{"formula": "Si", "case": "H_i–Fe_i pair, charge 0, spin 3/2, about Cs symmetry, nucleus: Si with 3 Si at 2.36 to 2.42 Å and 1 Fe at 2.44 Å, 2.44 Å from the atom with the most spin", "xc": "r2SCAN on HSE06 geometries", "remark": "the isotropic part lacks core polarization", "²⁹Si isotropic hyperfine coupling constant [MHz]": -31.8, "²⁹Si anisotropic hyperfine parameter b (with A∥ = a + 2b) [MHz]": -6.61}
{"formula": "bare Cu(111) surface", "case": "reaction Et2S → C2H5S* + C2H5* (Et2S = diethyl sulfide), lateral cell area: 0.88 nm²", "xc": "optB88-vdW//r2SCAN+rVV10", "remark": "r2SCAN+rVV10 missed its lab check on barriers; a structure isn't fully relaxed", "surface reaction barrier starting from the adsorbed state [eV]": 1.43, "E_TS − E(separated reactants) [eV]": 0.45}
{"formula": "a-SiO2 with an OH site density of 4.1 sites/nm²", "case": "reaction O-[C3H9Si]* + Ru(acac)3 → O-Ru(acac)2* + [C3H9Si]acac (Ru(acac)3 = tris(acetylacetonato)ruthenium) at a full inhibitor layer of (dimethylamino)trimethylsilane (bound by SiMe3(NMe2) + H* → SiC3H9* + C2H7N; 2.8 per nm²), supercell area 1.45 nm², p_gas = 10 Pa", "xc": "transition-state theory on HSE06-D3(BJ)//r2SCAN+rVV10", "remark": "not checked against measurements; crowded by its periodic images; from a constrained structure, not a true saddle; one patch of a glass that a learned potential made; the final products' energy is unknown; the slab has a lower form; with estimated vibrations", "base-10 logarithm of the per-site net rate in s⁻¹ at 150 °C, assuming no competing reactions": -48.7, "base-10 logarithm of the per-site net rate in s⁻¹ at 250 °C, assuming no competing reactions": -40.4, "base-10 logarithm of the per-site net rate in s⁻¹ at 350 °C, assuming no competing reactions": -34.7}
{"formula": "beta-Ga2O3", "case": "C_O, threefold (two tetrahedral Ga neighbors) O site, charge +4, C relaxed off the site, like an interstitial beside a vacancy, no free-carrier scattering, 1e20 defects/cm³, 300 K, relaxation-time approximation", "xc": "r2SCAN + T-matrix and Boltzmann transport", "remark": "this method missed its lab check on dopants that give free carriers; the defect's scattering is probably a little low; rough, as a distortion around the defect is nearly unstable", "cut-off frequency below which phonon modes account for 50% of the lattice heat conduction [THz]": 1.7, "phonon MFP at 50% thermal conductivity accumulation [nm]": 50}